At the DFT-PBEsol level, a (0001)-oriented surface of anti-CdI2-type Ti2O (P-3m1) shows a surface energy σ of 1.86 J/m2.

According to DFT-r2SCAN, a (10-10)-oriented surface of Cd2SnO4 (R-3) has a surface energy σ of 0.79 J/m2.